Calculated properties

| Compound | Symmetry | Case | Functional | Remark | Result |
|---|---|---|---|---|---|
| chalcopyrite AgGaS2 | I-42d, tetragonal | (110) face, 6.1 Å film | DFT-PBE | - | valence band maximum below the vacuum level 6.00 eV |
| hexagonal AuCu | P-6m2, hexagonal | (11-20) face, 8.6 Å film | DFT-r2SCAN | - | surface energy 1.14 J/m^2 |
| Cs2PtC2 | P-3m1 | neutral C vacancy, 30-atom cell | DFT-r2SCAN | doubtful | maximum local spin moment 0.594 Bohr magnetons |
| orthorhombic TiW | Cmmm, orthorhombic | (100) face, 6.3 Å film | DFT-PBE | - | N(E) within ~0.2 eV of E_F 1.681 states/eV per atom |